First-principles data

PBEsol run on Ba1 Cu1 Zn2 in R-3m finished: lowest optical phonon frequency at Γ (imaginary shown as negative) = 55.59 cm⁻¹
PBEsol run on Cd1 Cu1 in Pnma finished: lowest optical phonon frequency at Γ (imaginary shown as negative) = 51.75 cm⁻¹